DFT results

Q: What does r2SCAN+rVV10 give for the band of the antisymmetric N-H stretch of NH2 bonded to Hf and Si (mixed with the N-H stretch of weakly hydrogen-bonded NH bonded to two Si; one mode per cell) at the reacting site after the step N-H* + Hf(NMe2)4 → N-Hf(NMe2)3* + HNMe2 on β-Si3N4(0001) with 6.0 NH2 and 6.0 NH per nm² (1.5 nm² cell) (remark: the product may have lower forms)?
A: The mean bond length ⟨r⟩ of the stretching bonds is 1.016 angstrom, the Cartesian interatomic force constant along the bond is 39.9 eV/Å² and the proportion of the band due to the named motion is 75 %.

Q: What does LAK on r2SCAN geometries give for an In atom (neighbours O at 2.12, 2.14, 2.16, 2.17 and 2.32 Å; nearest metal Zn at 3.07 Å; 5.14 Å from the defect) at an O vacancy holding one H (charge 0; as H on metal; the missing O was bonded to 4 In; nearest metals In at 2.1 Å, In at 2.2 Å, In at 2.6 Å, In at 2.7 Å and Ga at 3.6 Å) in low-density non-crystalline InGaZnO4 (mass density 5.53 g/cm³) (remark: a learned potential made the glass; this form is never the stable one in HSE06)?
A: The s-like net spin within the atom's PAW radius is 0.000 electrons, the p contribution to the atom's net spin in its projector augmented-wave (PAW) sphere is -0.001 electrons and the local d spin magnetization in the PAW sphere is 0.000 electrons.

Task: estimate the HSE06 at r2SCAN's lattice result for the complex formed by a H interstitial and substitutional Ca on the Al site in α-aluminium oxide (charge +2, C1 symmetry, local vibrational mode: the 2nd highest of 2, a bend or wag of H across its bond to O).
Answer: mode frequency (harmonic) 1241 cm⁻¹

Q: What does transition-state theory on HSE06-D3(BJ)//r2SCAN+rVV10 give for the reaction O-H* + Ru(EtCp)(dmpd) → O-Ru(EtCp)* + Hdmpd (Ru(EtCp)(dmpd) = (2,4-dimethylpentadienyl)(ethylcyclopentadienyl)ruthenium) at a full inhibitor layer of acetic acid (bound by AcOH + OH* → C2H3O2* + H2O; 0.7 per nm²) on methylated amorphous SiO2 with 2.8 Si-CH3/nm² and 1.4 OH/nm² (model of SiOCH) (1.45 nm² cell, gas at 10 Pa) (remark: not checked against measurements; one patch of a glass that a learned potential made; the slab may have a lower form; with estimated vibrations)?
A: The activation energy from the local Arrhenius slope for gaseous product desorption at 250 °C is 1.18 eV and the common logarithm of k_des in s⁻¹ for the volatile product at 250 °C is 8.4.

Q: What does r2SCAN+rVV10 give for the reaction Ru(PhEt)(Et-chd) → Ru(PhEt)* + Et-chd* (Ru(PhEt)(Et-chd) = (1-ethyl-1,4-cyclohexadiene)(ethylbenzene)ruthenium) at a full inhibitor layer of butanal (bound by butanal → C4H7O* + ½ H2; 5.6 per nm²) on bare TiN(100) slab (1.78 nm² cell) (remark: not checked against measurements; from a constrained structure, not a true saddle; its electronic state is in doubt)?
A: The ΔE_TS (vs. separated reactants) is 5.09 eV, the transition-state energy relative to the adsorbed state is 5.69 eV and the ΔE_TS, inhibited minus uninhibited surface, each at its best site is 4.98 eV.

Task: estimate the transition-state theory on ωB97M-V//PBE0-D3(BJ) with Lindemann falloff result for the gas-phase reaction SiI3OCH3 → SiIOCH3 + I2 (remark: this method missed its lab check on main-group rates; the program warned about an electronic state).
Answer: log10(k/s⁻¹) at 300 °C and 100 Pa N2 -14.6

Q: What does RPBE//rev-vdW-DF2 give for an adlayer of iPr-amd on Ni-terminated δ-Ni2Si(100) (axes b < a < c) (1.57 nm² cell, iPr-amd: N,N'-diisopropylacetamidinate) (remark: not checked against measurements; a forced packing, past saturation)?
A: The average formation energy per adsorbate at a coverage of 2.5 nm⁻², relative to gas-phase CH4, NH3 and H2 is 10.47 eV.

Q: What does rev-vdW-DF2 give for MoF_ad → Mo_ad + F_ad on MoSi2(10-11) (hexagonal, Si termination) (remark: this method missed its lab check; the saddle has no imaginary mode on a rigid slab; an earlier saddle may be higher)?
A: The activation energy (E_a) relative to the adsorbed reactant state is 1.06 eV.

Task: estimate the HSE06 on r2SCAN geometries result for an O atom (bonded to 2 In and 1 Ga; to 2 In, 1 Ga and 1 Zn without the defect; 2.82 Å from the defect) at an O vacancy (charge +2; the missing O was bonded to 2 In, 1 Ga and 1 Zn; nearest metals Ga at 2.3 Å, In at 2.3 Å, In at 2.5 Å, Zn at 2.7 Å and In at 3.6 Å) in amorphous In-Ga-Zn oxide (In:Ga:Zn = 4:1:1) (remark: such values missed their lab check; a learned potential made the glass; includes a lasting rearrangement of the glass).
Answer: nuclear quadrupole coupling constant C_Q of ¹⁷O 5.07 MHz

Task: estimate the harmonic transition-state theory on optB88-vdW//rev-vdW-DF2 result for conversion of the ring species cyclo[CH2CH2CH2CHCH]* to cyclo[CH2CH2CHCHCH]* with release of H* onto Rh(211) (remark: the same calculation in rev-vdW-DF2 missed its lab check on barriers).
Answer: 200 °C forward rate constant, log10(k/s⁻¹) 11.2, 300 °C forward rate constant, log10(k/s⁻¹) 11.5, 400 °C forward rate constant, log10(k/s⁻¹) 11.8, log₁₀(k_−1/s⁻¹), reverse step, per site with θ = 1 for each reacting adsorbate, T = 300 °C 7.0 and log10 of the reactive sticking coefficient at 300 °C 0.0

Task: estimate the r2SCAN-D4//ωB97X-D3(BJ) result for the gas-phase dissociative electron attachment e⁻ + BH2(SMe) → BH2⁻ + SMe (remark: not checked against measurements; a ground state's spin is unsure).
Answer: thermodynamic threshold (T = 0 K) 4.14 eV

Task: estimate the PBEsol on r2SCAN+rVV10 geometries result for a zero-bias junction of FE Hf0.5Zr0.5O2(001) (Pca2_1) with Mo-terminated MoN(0001) on both sides (8 cation planes thick, ordered alloy, NiAs-type MoN strained to fit the film, abrupt single-domain model, polarization counted from cubic fluorite) (remark: the same calculation in HSE06 missed its lab check; the electrode is strained by up to 8.1%).
Answer: φ_Bn at the interface where P points from the electrode into the film 1.11 eV, electron barrier Φ_e at the interface with positive bound polarization charge 1.81 eV, hole SBH at the interface on the tail side of the polarization vector 2.94 eV and p-type Schottky barrier with polarisation pointing towards the interface 2.24 eV